Computed values

La2RuIr3As4 (space group P-4m2, #115)
functional: r2SCAN
L* (CIELAB colour): 73
CIELAB a*: 0.00
b* value: 3
C*ab: 3

HfTaC2 (space group R-3m, #166)
functional: r2SCAN
L* (CIELAB colour): 58
CIELAB a*: 9
b* value: -6
C*ab: 11

Ni2ZnAl (space group P4/mmm, #123)
functional: r2SCAN
L* (CIELAB colour): 76
CIELAB a*: 0.00
b* value: 11
C*ab: 11

ScZr4Ti (space group C2/c, #15)
functional: r2SCAN
L* (CIELAB colour): 81
CIELAB a*: 0.00
b* value: 2
C*ab: 2